{"formula": "Mg3Cu8In", "sg": "P3m1", "xc": "r2SCAN", "closest Cu–Cu contact distance [Å]": 2.43, "nearest-neighbour bond length d(Mg–Cu) [Å]": 2.84, "nearest-neighbour bond length d(Cu–In) [Å]": 2.88}
{"formula": "SrNi(PO4)2", "sg": "C2/m", "xc": "r2SCAN+U", "nearest-neighbour bond length d(P–O) [Å]": 1.51, "nearest-neighbour bond length d(Ni–O) [Å]": 1.83, "nearest-neighbour bond length d(Sr–O) [Å]": 2.59}
{"formula": "Sc6ZnTe2", "sg": "P-62m", "xc": "r2SCAN", "nearest-neighbour bond length d(Sc–Zn) [Å]": 2.71, "nearest-neighbour bond length d(Sc–Te) [Å]": 2.98}
{"formula": "Nb2PdGa", "sg": "P4/mmm", "xc": "r2SCAN", "closest Nb–Nb contact distance [Å]": 2.72, "nearest-neighbour bond length d(Pd–Ga) [Å]": 2.72}
{"formula": "BaCaP4O12", "sg": "P21/c", "xc": "r2SCAN", "nearest-neighbour bond length d(P–O) [Å]": 1.48, "nearest-neighbour bond length d(Ca–O) [Å]": 2.29, "nearest-neighbour bond length d(Ba–O) [Å]": 2.67}
{"formula": "C11H8IN3O2", "sg": "P-1", "xc": "r2SCAN+rVV10", "nearest-neighbour bond length d(C–I) [Å]": 2.07}
{"formula": "Pr2NCl3", "sg": "Ibam", "xc": "r2SCAN", "nearest-neighbour bond length d(Pr–N) [Å]": 2.35, "nearest-neighbour bond length d(Pr–Cl) [Å]": 2.87}
{"formula": "Ag6Cu6Sb4SeS12", "sg": "I-43m", "xc": "r2SCAN", "nearest-neighbour bond length d(Cu–S) [Å]": 2.30, "nearest-neighbour bond length d(Ag–S) [Å]": 2.46, "nearest-neighbour bond length d(Sb–S) [Å]": 2.47, "nearest-neighbour bond length d(Ag–Se) [Å]": 2.58}
{"formula": "NaAuF5", "sg": "P-1", "xc": "r2SCAN", "nearest-neighbour bond length d(Au–F) [Å]": 1.91, "nearest-neighbour bond length d(Na–F) [Å]": 2.30}
{"formula": "CaVO2(PO4)", "sg": "P2_1/c", "xc": "r2SCAN", "nearest-neighbour bond length d(P–O) [Å]": 1.51, "nearest-neighbour bond length d(V–O) [Å]": 1.63, "nearest-neighbour bond length d(Ca–O) [Å]": 2.31}
{"formula": "C8H7FO3", "sg": "C2", "xc": "r2SCAN+rVV10", "nearest-neighbour bond length d(H–O) [Å]": 0.98, "nearest-neighbour bond length d(C–H) [Å]": 1.08, "nearest-neighbour bond length d(C–O) [Å]": 1.22, "nearest-neighbour bond length d(C–F) [Å]": 1.35, "closest C–C contact distance [Å]": 1.38}
{"formula": "Y3Ni6Si2", "sg": "Im-3m", "xc": "r2SCAN", "nearest-neighbour bond length d(Ni–Si) [Å]": 2.39, "nearest-neighbour bond length d(Y–Ni) [Å]": 2.81}
{"formula": "Cs2InCrF6", "sg": "Fm-3m", "xc": "r2SCAN+U", "nearest-neighbour bond length d(Cr–F) [Å]": 1.93, "nearest-neighbour bond length d(In–F) [Å]": 2.63, "nearest-neighbour bond length d(Cs–F) [Å]": 3.24}
{"formula": "Gd2H4Se", "sg": "R-3m", "xc": "r2SCAN", "nearest-neighbour bond length d(Gd–H) [Å]": 2.21, "nearest-neighbour bond length d(Gd–Se) [Å]": 2.97}
{"formula": "LaAgPF", "sg": "P4/nmm", "xc": "r2SCAN", "nearest-neighbour bond length d(La–F) [Å]": 2.58, "nearest-neighbour bond length d(Ag–P) [Å]": 2.68}
{"formula": "Cs5LiSb2", "sg": "P6_3/mmc", "xc": "r2SCAN+rVV10", "nearest-neighbour bond length d(Li–Sb) [Å]": 2.62, "nearest-neighbour bond length d(Cs–Li) [Å]": 3.78, "nearest-neighbour bond length d(Cs–Sb) [Å]": 3.79}